Computed values

According to r2SCAN meta-GGA, ScCoNiH6 (P-6m2) has a ΔEf of -0.24 eV atom⁻¹.
At the r2SCAN meta-GGA level, Na2FeSiS4 (I222) shows a ΔEf of -0.95 eV atom⁻¹.
According to a fit to the RPA's screening (on r2SCAN's bands), Na6BiH2Br (#225) has a screening wavenumber of 1.04 Å⁻¹.
At the r2SCAN meta-GGA level, Sr2MnIF5 (#12) shows a largest atom-resolved magnetic moment of 4.12 μB, a μ0M of 0.00 T and an E(lowest non-FM order) − E(FM) of -19 meV per magnetic atom.
At the G₀W₀@r2SCAN, before the exciton level, YTh2SiN5 (#130) shows a calculated G0W0 band gap without excitonic effects of 2.99 eV.
According to r2SCAN+rVV10, Cs3NiO4 (#44) has a mean atomic volume of 22.8 Å³/atom.
At the DFT (PBE) level, La2Cu2I (R-3m) shows a net magnetic moment μ of 0.00 μ_B/atom.
When LiBr (phase not stated) is measured, the density is 3.464 g/cm³ (298 K, cubic). At the r2SCAN+D4 level, LiBr (#194) shows a theoretical density of 3.02 g/cc.
At the r2SCAN meta-GGA level, Cs3Ti4F16 (#12) shows a theoretical density of 3.45 g/cc, a cohesive energy of the solid of 5.05 eV atom⁻¹ and a DOS at EF of 0.228 per eV per atom.
At the r2SCAN+U level, Ba3CoFeO7 (#8) shows a mean atomic volume of 16.7 Å³/atom.
At the DFT (PBE) level, MnPd3Ge (#129) shows a net magnetic moment μ of 0.00 μ_B/atom.
At the DFT (PBE) level, Pb2MgTeO6 (#225) shows a theoretical density of 8.34 g/cc, a decomposition energy (negative if stable) of 26 meV atom⁻¹ and a cohesive energy of the solid of 4.26 eV atom⁻¹.